Computed values

With PET-MAD-S 1.6+D3(BJ) (machine-learned potential), we obtain for C18Cl12 (C2/c, no. 15) a shear modulus (Hill average) of 4.96 GPa, a Young's modulus (Hill average) of 11.91 GPa and a Poisson's ratio (Hill average) of 0.199.
With PET-OMat-S (machine-learned potential), we obtain for VPd5As (P4/mmm, no. 123) a shear modulus (Hill average) of 50.45 GPa, a Young's modulus (Hill average) of 136.2 GPa, an elastic constant C11 of 184.5 GPa, an elastic constant C12 of 126.3 GPa, an elastic constant C13 of 135.1 GPa and an elastic constant C33 of 204.0 GPa.
With hybrid DFT (HSE06), we obtain for TiZnCd2 (P4/mmm, no. 123) (fixed TiZnIn2 cell) (remark: doubtful: differences from other cells or methods may come from unequal k-meshes, smearings or other settings) a shear modulus (Hill average) of 39.11 GPa, a Young's modulus (Hill average) of 100.0 GPa, an elastic constant C11 of 110.5 GPa, an elastic constant C12 of 46.52 GPa, an elastic constant C13 of 63.46 GPa and an elastic constant C33 of 114.2 GPa.
With MACE-MPA-0 (machine-learned potential), we obtain for Cd2Be3S5 (I-4m2) a shear modulus (Hill average) of 32.09 GPa, a Young's modulus (Hill average) of 83.32 GPa, an elastic constant C11 of 119.4 GPa, an elastic constant C12 of 26.06 GPa, an elastic constant C13 of 54.78 GPa and an elastic constant C33 of 113.2 GPa.
With MACE-MPA-0 (machine-learned potential), we obtain for HfRh4In2Si (P4/mmm) a shear modulus (Hill average) of 49.79 GPa, a Young's modulus (Hill average) of 136.2 GPa, an elastic constant C11 of 221.5 GPa, an elastic constant C12 of 144.9 GPa, an elastic constant C13 of 146.8 GPa and an elastic constant C33 of 231.5 GPa.
Calculations on Fe5Sn (P-3m1, no. 164) with PET-OMat-S (machine-learned potential) yield a shear modulus (Hill average) of 51.20 GPa, a Young's modulus (Hill average) of 134.7 GPa, an elastic constant C11 of 226.5 GPa, an elastic constant C12 of 86.17 GPa, an elastic constant C13 of 59.91 GPa and an elastic constant C33 of 230.5 GPa.
With DFT (r2SCAN), we obtain for Cs2NpBr6 (Fm-3m, no. 225) (remark: not the ground state; doubtful) a shear modulus (Hill average) of 5.69 GPa, a Young's modulus (Hill average) of 14.58 GPa, an elastic constant C11 of 16.60 GPa, an elastic constant C12 of 8.37 GPa, an elastic constant C44 of 7.07 GPa and a Poisson's ratio (Hill average) of 0.281.
Calculations on Sr2MgH6 (P-3m1) with DFT-PBEsol yield a shear modulus (Hill average) of 40.77 GPa, a Young's modulus (Hill average) of 95.55 GPa, an elastic constant C11 of 101.8 GPa, an elastic constant C12 of 15.48 GPa and an elastic constant C13 of 26.10 GPa.
Measurements on Ca3SiO5 (phase not stated) find a Young's modulus of 135 GPa. With DFT (r2SCAN), we obtain for tricalcium silicate (I4/mcm, no. 140) a shear modulus (Hill average) of 67.54 GPa, a Young's modulus (Hill average) of 167.7 GPa, an elastic constant C11 of 178.9 GPa, an elastic constant C12 of 50.22 GPa and an elastic constant C13 of 80.36 GPa.
With DFT (r2SCAN), we obtain for Re7Fe (Fm-3m, no. 225) (remark: doubtful) a shear modulus (Hill average) of 164.4 GPa, a Young's modulus (Hill average) of 425.7 GPa, an elastic constant C11 of 485.4 GPa, an elastic constant C12 of 275.8 GPa, an elastic constant C44 of 222.3 GPa and a Poisson's ratio (Hill average) of 0.295.
With EAM (force field), we obtain for ZrPt5Ag2 (I4/mmm, no. 139) (fixed ZrPt5Cu2 cell) a shear modulus (Hill average) of 59.61 GPa, a Young's modulus (Hill average) of 167.1 GPa, an elastic constant C11 of 331.8 GPa, an elastic constant C12 of 230.2 GPa, an elastic constant C13 of 276.9 GPa and an elastic constant C33 of 336.5 GPa.
Calculations on Ir21B6Sn2 (Fm-3m, no. 225) with MACE-MPA-0 (machine-learned potential) yield a shear modulus (Hill average) of 80.18 GPa, a Young's modulus (Hill average) of 221.8 GPa, an elastic constant C11 of 445.5 GPa, an elastic constant C12 of 250.2 GPa, an elastic constant C44 of 70.26 GPa and a Poisson's ratio (Hill average) of 0.383.
With MACE-MPA-0 (machine-learned potential), we obtain for KIrS2 (R-3m, no. 166) a shear modulus (Hill average) of 35.67 GPa, a Young's modulus (Hill average) of 90.68 GPa, an elastic constant C11 of 150.9 GPa, an elastic constant C12 of 41.17 GPa, an elastic constant C13 of 35.14 GPa and an elastic constant C33 of 89.59 GPa.
With GFN1-xTB (tight binding), we obtain for Sn3Ge12Si (P3m1, no. 156) a shear modulus (Hill average) of 25.15 GPa, a Young's modulus (Hill average) of 66.95 GPa, an elastic constant C11 of 97.68 GPa, an elastic constant C12 of 50.64 GPa, an elastic constant C13 of 44.74 GPa and an elastic constant C33 of 118.9 GPa.
Calculations on FeCu4CoAl6 (Amm2, no. 38) with PET-OMat-S (machine-learned potential) yield a shear modulus (Hill average) of 53.44 GPa, a Young's modulus (Hill average) of 141.0 GPa, a Poisson's ratio (Hill average) of 0.319, a longitudinal speed of sound in a polycrystal of 5.904 km/s, a transverse speed of sound in a polycrystal of 3.043 km/s and an elastic Debye temperature of 434.5 K.
With PET-OMat-S (machine-learned potential), we obtain for KFeO3 (Pm-3m, no. 221) a shear modulus (Hill average) of 59.25 GPa, a Young's modulus (Hill average) of 145.6 GPa, an elastic constant C11 of 186.8 GPa, an elastic constant C12 of 40.58 GPa, an elastic constant C44 of 51.48 GPa and a Poisson's ratio (Hill average) of 0.228.
With PET-MAD-S 1.6 (machine-learned potential), we obtain for Cu2C3S3 (P-1, no. 2) a shear modulus (Hill average) of 21.40 GPa, a Young's modulus (Hill average) of 56.68 GPa, a Poisson's ratio (Hill average) of 0.324, a longitudinal speed of sound in a polycrystal of 4.748 km/s, a transverse speed of sound in a polycrystal of 2.422 km/s and an elastic Debye temperature of 329.4 K.
Calculations on Be4FeGe (F-43m, no. 216) with AM05 yield a shear modulus (Hill average) of 101.8 GPa, a Young's modulus (Hill average) of 251.5 GPa, an elastic constant C11 of 357.5 GPa, an elastic constant C12 of 59.16 GPa, an elastic constant C44 of 78.42 GPa and a Poisson's ratio (Hill average) of 0.236.
Calculations on PbGeSi3 (C2/m, no. 12) with MACE-MPA-0 (machine-learned potential) yield a shear modulus (Hill average) of 24.36 GPa, a Young's modulus (Hill average) of 64.49 GPa, a Poisson's ratio (Hill average) of 0.324, a longitudinal speed of sound in a polycrystal of 4.346 km/s, a transverse speed of sound in a polycrystal of 2.219 km/s and an elastic Debye temperature of 255.1 K.
Calculations on Ca4MgTe5 (R-3m) with PET-OMat-S+D3(BJ) (machine-learned potential) yield a shear modulus (Hill average) of 26.18 GPa, a Young's modulus (Hill average) of 65.19 GPa, an elastic constant C11 of 74.79 GPa, an elastic constant C12 of 24.00 GPa, an elastic constant C13 of 29.24 GPa and an elastic constant C33 of 68.77 GPa.
With MACE-MPA-0 (machine-learned potential), we obtain for SrAlBr6 (Fm-3m, no. 225) a shear modulus (Hill average) of 5.81 GPa, a Young's modulus (Hill average) of 15.73 GPa, an elastic constant C11 of 36.49 GPa, an elastic constant C12 of 8.87 GPa, an elastic constant C44 of 2.96 GPa and a Poisson's ratio (Hill average) of 0.355.
Calculations on Rb2MgHgF6 (Fm-3m, no. 225) with DFT (r2SCAN) yield a shear modulus (Hill average) of 27.06 GPa, a Young's modulus (Hill average) of 71.83 GPa, an elastic constant C11 of 115.0 GPa, an elastic constant C12 of 46.56 GPa and an elastic constant C44 of 23.10 GPa.
With PET-OMAD-S (machine-learned potential), we obtain for SrLaCu2In12 (I4/mmm) a shear modulus (Hill average) of 13.11 GPa, a Young's modulus (Hill average) of 36.13 GPa, an elastic constant C11 of 71.23 GPa, an elastic constant C12 of 31.81 GPa, an elastic constant C13 of 43.28 GPa and an elastic constant C33 of 64.50 GPa.
Calculations on SnSiFe6Ge4 (P6/mmm, no. 191) with MACE-MPA-0 (machine-learned potential) yield a shear modulus (Hill average) of 73.93 GPa, a Young's modulus (Hill average) of 185.6 GPa, an elastic constant C11 of 265.7 GPa, an elastic constant C12 of 110.1 GPa, an elastic constant C13 of 46.73 GPa and an elastic constant C33 of 219.2 GPa.
Calculations on MoSn3S6Se2 (C2/m) with MACE-MPA-0 (machine-learned potential) yield a shear modulus (Hill average) of 19.93 GPa, a Young's modulus (Hill average) of 49.35 GPa, a Poisson's ratio (Hill average) of 0.238, a longitudinal speed of sound in a polycrystal of 3.562 km/s, a transverse speed of sound in a polycrystal of 2.089 km/s and an elastic Debye temperature of 238.0 K.
With PET-OMAD-S+D3(BJ) (machine-learned potential), we obtain for rhombohedral yttrium oxychloride a shear modulus (Hill average) of 25.31 GPa, a Young's modulus (Hill average) of 65.18 GPa, an elastic constant C11 of 137.9 GPa, an elastic constant C12 of 54.70 GPa, an elastic constant C13 of 21.89 GPa and an elastic constant C33 of 53.01 GPa.
With PET-OMat-S (machine-learned potential), we obtain for LaCoZn6 (P4/mmm, no. 123) (remark: not the ground state) a shear modulus (Hill average) of 13.10 GPa, a Young's modulus (Hill average) of 37.05 GPa, an elastic constant C11 of 106.2 GPa, an elastic constant C12 of 47.07 GPa, an elastic constant C13 of 61.27 GPa and an elastic constant C33 of 100.7 GPa.
Calculations on TiMoCo3Pt3 (P-4m2, no. 115) with PET-OMat-S (machine-learned potential) yield a shear modulus (Hill average) of 96.99 GPa, a Young's modulus (Hill average) of 252.3 GPa, an elastic constant C11 of 299.4 GPa, an elastic constant C12 of 169.0 GPa, an elastic constant C13 of 164.4 GPa and an elastic constant C33 of 303.4 GPa.
With SevenNet-0 (machine-learned potential), we obtain for Ti3NbFe2 (P4/mmm, no. 123) a shear modulus (Hill average) of 28.55 GPa, a Young's modulus (Hill average) of 80.99 GPa, an elastic constant C11 of 221.4 GPa, an elastic constant C12 of 140.9 GPa, an elastic constant C13 of 144.6 GPa and an elastic constant C33 of 189.5 GPa.
In the lab, CaMoO4 (I41/a) shows a shear modulus of 39.9 GPa (powellite, single crystal, 298 K, isotropic average), a Young's modulus of 103 GPa, a C11 of 145 GPa (tetragonal, single crystal, 298 K), a C12 of 64.8 GPa (single crystal, 293 K) and a C13 of 44.8 GPa (single crystal, 293 K). Calculations on scheelite-type CaMoO4 (I41/a) with vdW-DF3-opt1 yield a shear modulus (Hill average) of 39.25 GPa, a Young's modulus (Hill average) of 102.3 GPa, an elastic constant C11 of 153.1 GPa, an elastic constant C12 of 69.64 GPa and an elastic constant C13 of 51.66 GPa.
Calculations on TaTi5Fe4Cu2 (I4/mmm, no. 139) with MACE-MPA-0 (machine-learned potential) yield a shear modulus (Hill average) of 58.94 GPa, a Young's modulus (Hill average) of 156.6 GPa, an elastic constant C11 of 243.5 GPa, an elastic constant C12 of 103.9 GPa, an elastic constant C13 of 123.1 GPa and an elastic constant C33 of 188.9 GPa.
With SevenNet-l3i5 (machine-learned potential), we obtain for CuAlF4 (P-43m, no. 215) (remark: doubtful: the cell is unstable against strain in DFT) a shear modulus (Hill average) of 8.55 GPa, a Young's modulus (Hill average) of 24.40 GPa, an elastic constant C11 of 62.45 GPa, an elastic constant C12 of 52.50 GPa, an elastic constant C44 of 12.28 GPa and a Poisson's ratio (Hill average) of 0.427.